Calculations on an Al atom (bonded to 2 C and Cl) of gaseous chlorodimethylaluminium (AlMe2Cl) (isolated molecule) with r2SCAN ΔSCF on r2SCAN+rVV10 geometries (remark: its lab check passed, but lacked some of these elements) yield a core-level Al 2p3/2 binding-energy shift (relative to Al bonded to 3 Cl in gaseous AlCl3) of -2.18 eV, an initial-state part of the Al 2p3/2 shift (relative to Al bonded to 3 Cl in gaseous AlCl3) of -2.27 eV and a final-state (screening) part of the Al 2p3/2 shift (relative to Al bonded to 3 Cl in gaseous AlCl3) of 0.09 eV.
Calculations on gaseous InMe(OH2) (name: aqua(methyl)indium) with ωB97X-D3(BJ) yield a zero-point energy of 1.571 eV, a lowest harmonic wavenumber of 116 cm-1 and a highest harmonic wavenumber of 3940 cm-1.
Calculations on a Si atom (bonded to 3 C and N) of intact adsorbed SiMe3(NMe2) on adsorbate-free CoSi₂(111) cut to expose an intact Si-Co-Si sandwich layer (coverage 0.91 per nm²) with r2SCAN ΔSCF on r2SCAN+rVV10 geometries (remark: not checked against measurements) yield an initial-state part of the Si 2p3/2 shift (relative to Si bonded to N and 3 C in gaseous SiMe3(NMe2), after adding the adsorbate-free surface's work function) of 2.26 eV.
Calculations on LaPtSi₂ [No. 63] (r2SCAN structure, axes c < a < b) with LAK yield a ballistic conductance per area (across the (111) plane) of 0.475 ×10¹⁵ S/m².
Calculations on a surface N atom (bonded to 2 H and Si, and to In of the adsorbate; donating an H bond to N; 0.1 Å below the adsorbate-free surface's top heavy atom) beside intact adsorbed InMe3 on NH₂/H-terminated Si(100)-(2×1) (one of each per dimer, all NH₂ on the same side of the dimer row) (coverage 0.85 per nm²) with HSE06 ΔSCF on r2SCAN+rVV10 geometries (remark: its lab check passed, but had no case like this) yield a core-level N 1s binding energy (from the vacuum level of the adsorbate-free surface, calibrated to one measured line) of 402.84 eV.
Calculations on a Ga atom (neighbours O at 1.80, 1.82 and 1.86 Å; nearest metal Zn at 3.03 Å; 1.72 Å from the defect) with the most spin in its sphere at an O vacancy (charge +1; the missing O was bonded to 1 In, 1 Ga and 2 Zn; nearest metals Ga at 1.7 Å, Zn at 1.8 Å, Zn at 2.0 Å, In at 2.6 Å and Zn at 3.3 Å) in amorphous multicomponent oxide with In, Ga and Zn cations in a mole ratio of 5:1:6 with LAK on r2SCAN geometries (remark: not checked against measurements; a learned potential made the glass; the isotropic part lacks core polarization; this form is never the stable one in HSE06) yield an isotropic ⁶⁹Ga hyperfine coupling of 578 MHz, a principal ⁶⁹Ga hyperfine value (smallest in size) of 527 MHz, a principal ⁶⁹Ga hyperfine value (middle in size) of 529 MHz and a principal ⁶⁹Ga hyperfine value (largest in size) of 680 MHz.
With r2SCAN, we obtain for a missing O atom (VO) in hafnon (hafnium silicate) (in its lowest form at each charge) (remark: not checked against measurements) a lowest principal value of the elastic dipole (positive if it expands the crystal) (charge 0) of -8.4 eV, a middle principal value of the elastic dipole (positive if it expands the crystal) (charge 0) of -3.7 eV and a highest principal value of the elastic dipole (positive if it expands the crystal) (charge 0) of -3.1 eV.
With transition-state theory on rev-vdW-DF2//r2SCAN+rVV10 (no better than guessing on published processes), we obtain for the initial uptake of MoCl5 after the inhibitor acetylacetone (enol) (100 Pa; a layer with a one-molecule gap in each cell wherever it stays) on amorphous Si₃N₄ with 4.3 NH₂ and 4.3 NH per 100 Å² versus amorphous SiO₂ with 4.1 OH per 100 Å² (precursor at 10 Pa) (remark: this method missed its lab check on sticking probabilities; first steps on ideal surfaces, not a film's selectivity; one patch of a glass that a learned potential made; the limits are for a further step that takes 1 s or no time; the slab has a lower form; this approach missed its lab check on selectivity; uptake on Si3N4 may be too high; uptake on SiO2 may be too low) a lower limit of log10 of the uptake rate on Si3N4 over that on SiO2 (550 °C) of 1.5 and a upper limit of log10 of the uptake rate on Si3N4 over that on SiO2 (550 °C) of 2.5.
With LAK on r2SCAN geometries, we obtain for a Zn atom (neighbours O at 1.92, 2.00, 2.05 and 2.05 Å; H at 1.90 Å; nearest metal Ga at 3.00 Å; 1.9 Å from the defect) at interstitial H (charge 0; as H on metal; nearest metals Zn at 1.9 Å, In at 2.1 Å, In at 2.4 Å, Zn at 2.8 Å and In at 3.3 Å) in amorphous In-Ga-Zn oxide (In:Ga:Zn = 3:1:2) (remark: a learned potential made the glass; the structure isn't a minimum in HSE06; this form is never the stable one in HSE06) a net s spin on the atom (in its PAW sphere) of -0.007 electrons, a net p spin on the atom (in its PAW sphere) of -0.009 electrons and a net d spin on the atom (in its PAW sphere) of 0.059 electrons.
With r2SCAN, we obtain for a V_O + H + F complex near the a-Al₂O₃/a-InGaZn₄O₇ interface (0.2 Å into the amorphous Al2O3 from interface 1) (remark: one site in one model; a metastable level in HSE06; the same calculation in HSE06 missed its lab check) a transition level above valence band of amorphous InGaZn4O7 (+1/0) of 0.18 eV.
With r2SCAN, we obtain for an O atom (bonded to 1 In and 2 Ga; 3.49 Å from the defect) at an O vacancy holding two H (charge +2; as one H on metal and a hydroxyl; the missing O was bonded to 2 In and 2 Ga; nearest metals Ga at 1.8 Å, Ga at 2.2 Å, In at 2.4 Å, In at 2.5 Å and Zn at 3.5 Å) in amorphous multicomponent oxide with In, Ga and Zn cations in a mole ratio of 4:2:3 (remark: not checked against measurements; a learned potential made the glass; without the cell's charged background, about 0.2 eV higher per unit of positive charge; with the core hole its sign may differ) an initial-state O 1s binding-energy shift (relative to its element's mean in the defect-free film) of 0.58 eV and an initial-state O 1s binding-energy shift (relative to the same atom without the defect) of 0.09 eV.
With r2SCAN + Landauer transport, we obtain for the asymmetrical 43° grain boundary (6̄ 4 2 11)/(3 2̄ 1̄ 1̄) of hcp Ru (remark: this method missed its lab check) a specific resistance of 0.814 fΩ m², a mean electron reflection probability (incident from the (-6 4 2 11) grain) of 59.8 %, a mean electron reflection probability (incident from the (3 -2 -1 -1) grain) of 54.0 % and a Landauer conductance per area of 0.6991 ×10¹⁵ S/m².